Crystal, Symmetry, Case, Theory, Result
Ni3In, Pm-3m, -1.2% uniaxial strain along [001], r2SCAN meta-GGA, ρ_calc 9.571 g/cm^3; mean NN distance 2.606 Å; shortest In–neighbor distance in the first coordination shell 2.606 Å; d_max from In to its first coordination shell 2.628 Å; avg. transverse strain ε_T 0.473 %
B2PSb, No. 115, -, r2SCAN meta-GGA, "ρ_calc 4.940 g/cm^3; mean NN distance 2.074 Å; a-axis length 3.445 Å; c-axis lattice parameter 4.940 Å; ⟨d_NN⟩ (Sb site, 4-fold coordination) 2.223 Å"
WHfS2Te2, No. 187, -, r2SCAN+rVV10, "ρ_calc 7.929 g/cm^3; mean NN distance 2.643 Å; a-axis length 3.528 Å; c-axis lattice parameter 13.24 Å; ⟨d_NN⟩ (W site, 6-fold coordination) 2.723 Å"
PtY2Si, No. 38, -, r2SCAN meta-GGA, "ρ_calc 7.455 g/cm^3; mean NN distance 2.805 Å; a-axis length 4.167 Å; unit-cell edge length b 3.987 Å; c-axis lattice parameter 10.75 Å; ⟨d_NN⟩ (Pt site, 2-fold coordination) 2.644 Å"